{"formula": "InGaAl4N6", "sg": "Cm, no. 8", "xc": "PET-MAD-S 1.6 (machine-learned potential)", "arithmetic mean of the Voigt and Reuss shear moduli [GPa]": 109.5, "isotropic Young's modulus in the Voigt–Reuss–Hill (VRH) scheme [GPa]": 275.4, "highest phonon frequency at q = 0 for the cell used in the calculation [1/cm]": 776.8, "mixing energy relative to GaAl2N3 and InAl2N3 in the Cm structure [meV per atom]": 15.43}
{"formula": "Sn3S2Se4", "sg": "C2/m, no. 12", "xc": "PET-OMat-S+D3(BJ) (machine-learned potential)", "arithmetic mean of the Voigt and Reuss shear moduli [GPa]": 18.56, "isotropic Young's modulus in the Voigt–Reuss–Hill (VRH) scheme [GPa]": 47.06, "VRH Poisson's ratio": 0.268}
{"formula": "ZnSe", "sg": "P4/nmm, no. 129", "xc": "MACE-MPA-0+D3(BJ) (machine-learned potential)", "arithmetic mean of the Voigt and Reuss shear moduli [GPa]": 15.50, "isotropic Young's modulus in the Voigt–Reuss–Hill (VRH) scheme [GPa]": 39.07, "elastic modulus C11 [GPa]": 63.63, "elastic modulus C12 [GPa]": 15.80, "elastic modulus C13 [GPa]": 18.79, "elastic modulus C33 [GPa]": 27.98, "experiment": "ZnSe (F-43m): shear modulus 29 GPa (polycrystal, 298 K), Young's modulus 70 GPa (polycrystal, CVD)"}
{"formula": "CaHfO2F2", "sg": "R3m, no. 160", "xc": "SevenNet-l3i5 (machine-learned potential)", "arithmetic mean of the Voigt and Reuss shear moduli [GPa]": 55.57, "isotropic Young's modulus in the Voigt–Reuss–Hill (VRH) scheme [GPa]": 145.0, "elastic modulus C11 [GPa]": 209.8, "elastic modulus C12 [GPa]": 108.0, "elastic modulus C13 [GPa]": 83.07, "elastic modulus C33 [GPa]": 162.7}
{"formula": "B8N4AsP3", "sg": "R3m, no. 160", "xc": "SevenNet-0 (machine-learned potential)", "arithmetic mean of the Voigt and Reuss shear moduli [GPa]": 79.79, "isotropic Young's modulus in the Voigt–Reuss–Hill (VRH) scheme [GPa]": 216.5, "elastic modulus C11 [GPa]": 417.6, "elastic modulus C12 [GPa]": 331.3, "elastic modulus C13 [GPa]": 87.35, "elastic modulus C33 [GPa]": 453.3}
{"formula": "Co3Ni4Cu3", "sg": "P3m1, no. 156", "xc": "EAM (force field)", "arithmetic mean of the Voigt and Reuss shear moduli [GPa]": 65.87, "isotropic Young's modulus in the Voigt–Reuss–Hill (VRH) scheme [GPa]": 172.3, "elastic modulus C11 [GPa]": 261.3, "elastic modulus C12 [GPa]": 126.6, "elastic modulus C13 [GPa]": 75.89, "elastic modulus C33 [GPa]": 267.8}
{"formula": "ordered LiGa0.5Al0.5O2", "sg": "C2/m, no. 12", "xc": "MACE-MPA-0 (machine-learned potential)", "arithmetic mean of the Voigt and Reuss shear moduli [GPa]": 91.56, "isotropic Young's modulus in the Voigt–Reuss–Hill (VRH) scheme [GPa]": 226.9}
{"formula": "ordered Cd0.5Hg0.5Te", "sg": "P-4m2, no. 115", "xc": "DFT-PBEsol", "remark": "doubtful", "arithmetic mean of the Voigt and Reuss shear moduli [GPa]": 10.84, "isotropic Young's modulus in the Voigt–Reuss–Hill (VRH) scheme [GPa]": 29.92, "VRH Poisson's ratio": 0.380, "polycrystalline longitudinal elastic wave velocity v_l [km s⁻¹]": 2.860, "v_t (polycrystal) [km s⁻¹]": 1.258, "Debye characteristic temperature from elastic data [K]": 129.9}
{"formula": "Ta2Nb2C3N", "sg": "P3m1, no. 156", "xc": "PET-OMat-S (machine-learned potential)", "arithmetic mean of the Voigt and Reuss shear moduli [GPa]": 137.8, "isotropic Young's modulus in the Voigt–Reuss–Hill (VRH) scheme [GPa]": 356.9, "highest phonon frequency at q = 0 for the cell used in the calculation [1/cm]": 713.1}
{"formula": "BaSrInTaO6", "sg": "I4/mmm, no. 139", "xc": "MACE-MPA-0 (machine-learned potential)", "arithmetic mean of the Voigt and Reuss shear moduli [GPa]": 73.73, "isotropic Young's modulus in the Voigt–Reuss–Hill (VRH) scheme [GPa]": 188.6, "highest phonon frequency at q = 0 for the cell used in the calculation [1/cm]": 791.9}
{"formula": "Hg2ZnTe2S", "sg": "Cm, no. 8", "xc": "DFT (r2SCAN)", "arithmetic mean of the Voigt and Reuss shear moduli [GPa]": 17.53, "isotropic Young's modulus in the Voigt–Reuss–Hill (VRH) scheme [GPa]": 46.89, "highest phonon frequency at q = 0 for the cell used in the calculation [1/cm]": 291.4, "mixing energy relative to Hg2ZnTe3 and Hg2ZnS3 in the Imm2 structure [meV per atom]": 19.10, "VRH Poisson's ratio": 0.337, "polycrystalline longitudinal elastic wave velocity v_l [km s⁻¹]": 3.188}
{"formula": "Pt2InAs", "sg": "Pmn2_1, no. 31", "xc": "MACE-MPA-0 (machine-learned potential)", "arithmetic mean of the Voigt and Reuss shear moduli [GPa]": 33.07, "isotropic Young's modulus in the Voigt–Reuss–Hill (VRH) scheme [GPa]": 91.64}
{"formula": "CoPtAuCu", "sg": "Pmm2, no. 25", "xc": "SevenNet-0 (machine-learned potential)", "arithmetic mean of the Voigt and Reuss shear moduli [GPa]": 35.19, "isotropic Young's modulus in the Voigt–Reuss–Hill (VRH) scheme [GPa]": 98.15, "VRH Poisson's ratio": 0.395, "polycrystalline longitudinal elastic wave velocity v_l [km s⁻¹]": 3.690, "v_t (polycrystal) [km s⁻¹]": 1.540, "Debye characteristic temperature from elastic data [K]": 213.2}
{"formula": "SnPbS2", "sg": "P4/mmm, no. 123", "xc": "DFT-PBEsol", "arithmetic mean of the Voigt and Reuss shear moduli [GPa]": 32.42, "isotropic Young's modulus in the Voigt–Reuss–Hill (VRH) scheme [GPa]": 82.77, "mixing energy relative to PbS and SnS in the Fm-3m structure [meV per atom]": 8.006, "VRH Poisson's ratio": 0.277, "polycrystalline longitudinal elastic wave velocity v_l [km s⁻¹]": 3.994, "v_t (polycrystal) [km s⁻¹]": 2.220}
{"formula": "MgGeO3", "sg": "C2/m, no. 12", "xc": "DFT-PBEsol", "arithmetic mean of the Voigt and Reuss shear moduli [GPa]": 39.70, "isotropic Young's modulus in the Voigt–Reuss–Hill (VRH) scheme [GPa]": 109.1}
{"formula": "ordered Mg0.5Zn0.5Si0.5Ge0.5O3", "sg": "R3, no. 146", "xc": "rigid-ion Morse (force field)", "arithmetic mean of the Voigt and Reuss shear moduli [GPa]": 89.88, "isotropic Young's modulus in the Voigt–Reuss–Hill (VRH) scheme [GPa]": 234.4, "elastic modulus C11 [GPa]": 390.5, "elastic modulus C12 [GPa]": 163.5, "elastic modulus C13 [GPa]": 91.22, "elastic modulus C33 [GPa]": 339.1}
{"formula": "S", "sg": "C2, no. 5", "xc": "PBE+D3(BJ)", "arithmetic mean of the Voigt and Reuss shear moduli [GPa]": 9.29, "isotropic Young's modulus in the Voigt–Reuss–Hill (VRH) scheme [GPa]": 23.41, "VRH Poisson's ratio": 0.260, "polycrystalline longitudinal elastic wave velocity v_l [km s⁻¹]": 3.579, "v_t (polycrystal) [km s⁻¹]": 2.040, "Debye characteristic temperature from elastic data [K]": 234.5, "experiment": "S (Fddd): Young's modulus 19.5 GPa, Debye temperature 165 K (for 0 to 10 K); S (amorphous, glassy): Poisson's ratio 0.379 (273 K); S (orthorhombic, Fddd): shear modulus 5.3 GPa (single crystal, 298 K, isotropic average)"}
{"formula": "WMoSi4", "sg": "C2/m", "xc": "SevenNet-0 (machine-learned potential)", "arithmetic mean of the Voigt and Reuss shear moduli [GPa]": 58.10, "isotropic Young's modulus in the Voigt–Reuss–Hill (VRH) scheme [GPa]": 159.8}
{"formula": "Ga2Al4PAs5", "sg": "P3m1", "xc": "GFN1-xTB (tight binding)", "arithmetic mean of the Voigt and Reuss shear moduli [GPa]": 30.15, "isotropic Young's modulus in the Voigt–Reuss–Hill (VRH) scheme [GPa]": 78.24, "elastic modulus C11 [GPa]": 111.1, "elastic modulus C12 [GPa]": 44.41, "elastic modulus C13 [GPa]": 37.69, "elastic modulus C33 [GPa]": 117.9}
{"formula": "Cs3Rb3Cl3IBr2", "sg": "Cmm2, no. 35", "xc": "PET-OMAD-S (machine-learned potential)", "arithmetic mean of the Voigt and Reuss shear moduli [GPa]": 8.60, "isotropic Young's modulus in the Voigt–Reuss–Hill (VRH) scheme [GPa]": 21.96, "highest phonon frequency at q = 0 for the cell used in the calculation [1/cm]": 118.1, "mixing energy relative to CsRbClBr and CsRbClI in the P4mm structure [meV per atom]": 4.688}
{"formula": "ilmenite-type ZnSiO3", "sg": "R-3", "xc": "rigid-ion Morse (force field)", "arithmetic mean of the Voigt and Reuss shear moduli [GPa]": 80.88, "isotropic Young's modulus in the Voigt–Reuss–Hill (VRH) scheme [GPa]": 213.7, "elastic modulus C11 [GPa]": 378.4, "elastic modulus C12 [GPa]": 165.9, "elastic modulus C13 [GPa]": 83.43, "elastic modulus C33 [GPa]": 376.5}
{"formula": "wurtzite GaN", "sg": "P63mc", "xc": "MACE-MPA-0 (machine-learned potential)", "arithmetic mean of the Voigt and Reuss shear moduli [GPa]": 102.0, "isotropic Young's modulus in the Voigt–Reuss–Hill (VRH) scheme [GPa]": 251.1, "elastic modulus C11 [GPa]": 309.8, "elastic modulus C12 [GPa]": 103.0, "elastic modulus C13 [GPa]": 56.24, "elastic modulus C33 [GPa]": 346.5, "experiment": "shear modulus 121 GPa (hexagonal, Voigt average of measured single-crystal stiffnesses), Young's modulus 294 GPa, C11 390 GPa (wurtzite), C12 145 GPa (wurtzite, single crystal, bulk), C13 106 GPa (wurtzite, single crystal, bulk), C33 379 GPa (wurtzite)"}
{"formula": "Hf3CoNiSi3", "sg": "Cmc2_1, no. 36", "xc": "SevenNet-l3i5 (machine-learned potential)", "arithmetic mean of the Voigt and Reuss shear moduli [GPa]": 68.41, "isotropic Young's modulus in the Voigt–Reuss–Hill (VRH) scheme [GPa]": 182.1, "highest phonon frequency at q = 0 for the cell used in the calculation [1/cm]": 389.7, "mixing energy relative to Hf3Co2Si3 and Hf3Ni2Si3 in the Cmcm structure [meV per atom]": -1.639, "VRH Poisson's ratio": 0.331, "polycrystalline longitudinal elastic wave velocity v_l [km s⁻¹]": 5.194}
{"formula": "SrCdSnH2", "sg": "P3m1, no. 156", "xc": "DFT (r2SCAN)", "remark": "doubtful", "arithmetic mean of the Voigt and Reuss shear moduli [GPa]": 24.49, "isotropic Young's modulus in the Voigt–Reuss–Hill (VRH) scheme [GPa]": 60.68, "elastic modulus C11 [GPa]": 86.77, "elastic modulus C12 [GPa]": 35.52, "elastic modulus C13 [GPa]": 19.54, "elastic modulus C33 [GPa]": 47.76}